First-principles data

Within B3LYP-D4/C-PCM, the Si-Si bond of SiH(OH)-Si on an edge of an H-terminated ten-atom silicon cluster (a (100) surface model), oxidized by peroxyacetic acid in the presence of HF in water (3 further explicit waters, etchant at 1 mol/L, its parts already together, multistep oxidation) (remark: this method missed its lab check) is found to have a Gibbs energy rise at 25 °C (between the two points that set ωB97M-V's barrier) of 69.9 kJ/mol. a shorted MFM stack of CoAl(110)/o-Hf0.5Zr0.5O2(001) (Pca21)/CoAl(110) (8 cation planes thick, ordered alloy, CsCl-type CoAl strained to fit the film, abrupt single-domain model, polarization counted from cubic fluorite, polarized from bottom to top, with one O vacancy in the outermost layer at the bottom interface, one per 79 Å², neutral cell) was studied in r2SCAN+rVV10 (remark: not checked against measurements; the electrode is strained by up to 6.9%), where its distance from the emptied site to the nearest Zr (after relaxation) equals 1.94 Å, its distance from the emptied site to the nearest O (after relaxation) equals 2.20 Å, its distance from the emptied site to the nearest Hf (after relaxation) equals 2.38 Å, its distance from the emptied site to the nearest Co (after relaxation) equals 1.64 Å and its distance from the emptied site to the nearest Al (after relaxation) equals 2.00 Å.